First-principles data

Al(Me-amd)(C<sub>2</sub>H<sub>5</sub>)<sub>2</sub>* on Al-terminated NiAl(100), Me-amd: N,N'-dimethylacetamidinate | rev-vdW-DF2 (remark: a bond is so stretched that an adsorbate may be little more than its pieces) | ΔZPE of adsorption 0.02 eV | net atoms-in-molecules (AIM) charge of the adsorbate -2.83 e | work-function difference between the surface with and without the adsorbate, one adsorbate per 1.49 nm² -0.60 eV | highest-frequency harmonic mode of the adsorbate 3022 cm^-1